P in Al at 550 K
functional: r2SCAN
free energy of segregation to grain boundaries: -0.584 eV
segregation energy at the deepest site: -0.778 eV
volume added per dissolved atom: -1.71 Å³

PbS(100) with a TaMoN(001) overlayer
functional: r²SCAN+rVV10
shortest distance across: 2.73 Å
interface dipole: -0.611 eV